DFT results

According to DFT-r2SCAN, Ba$_{2}$PdAuIn$_{4}$ (space group Amm2) has an absorptive part of the interband relative permittivity at 3 eV of 12 and an absorptive part of the interband relative permittivity at 5 eV of 4.2.
At the DFT-r2SCAN level, La$_{2}$AuAl$_{3}$ (space group P6$_{3}$/mmc) shows a formation energy of -0.64 eV per atom.
According to DFT-r2SCAN, Ba2Cu3ZnF14 (space group C2/c) has a NN Cu–F separation of 1.87 Å, a NN Zn–F separation of 2.07 Å and a NN Ba–F separation of 2.64 Å.
According to DFT-r2SCAN, IrSi2 (space group Cmce) has an avg. Im ε$_{inter}$ for λ from 800 to 2500 nm of 18.
At the DFT-r2SCAN level, La$_{4}$RuCu (space group C2/c) shows a worst-axis ρ$_{0λ}$ of 25.9 ×10⁻¹⁶ Ω m².
At the DFT-r2SCAN level, CaZr$_{5}$N$_{6}$ (space group C2/m) shows an absorptive part of the interband relative permittivity at 3 eV of 1.6 and an absorptive part of the interband relative permittivity at 5 eV of 5.2.
According to r²SCAN+rVV10, C$_{6}$H$_{4}$BF$_{3}$N$_{2}$Se (space group P-1) has a B/G ratio of 2.01, a longitudinal wave velocity of 3.35 km/s, a transverse wave speed c$_{T}$ of 1.83 km/s, a mean sound speed of 2.04 km/s, a θ$_{Debye}$ of 271 K and a κ$_{ph}$,min of 0.78 W/m-K.
At the DFT-r2SCAN level, MgHfAu2 (space group Fm-3m) shows a shear modulus of 37.6 GPa, a modulus of elasticity of 103 GPa, a Poisson's ratio (μ) of 0.37, a calculated density of 13.5 g/cm^3, a bulk modulus of elasticity of 135 GPa and an elastic anisotropy (universal index) of 1.1.
According to r²SCAN shifted to the HSE06 gap, the thallium erbium fluoride Tl2ErF5 (space group Immm) has a static refractive index n(0) of 1.70, an ε$_{∞}$ of 2.90, a real refractive index (589 nm) of 1.74, a long-wavelength birefringence of 0.087, a birefringence at 589 nm of 0.102 and an Abbe number of 30.
According to DFT-r2SCAN, HfCoCuSn (space group F-43m) has a B/G ratio of 3.13, a longitudinal wave velocity of 4.37 km/s, a transverse wave speed c$_{T}$ of 2.07 km/s, a mean sound speed of 2.33 km/s, a θ$_{Debye}$ of 278 K and a κ$_{ph}$,min of 0.76 W/m-K.
At the DFT-r2SCAN level, Ti6CON (space group P42nm) shows a formation energy of -1.41 eV per atom.
At the DFT-r2SCAN level, Lu$_{3}$SnC (space group Pm-3m) shows a cell volume per atom of 21.1 Å³ per atom.